DFT results

Q: What does r2SCAN on PBEsol geometries give for Ta randomly substituted for Cu in Cu [Fm-3m] (2.9 defects per 100 lattice sites)?
A: The density of states at the Fermi level is 0.33 states/(eV atom).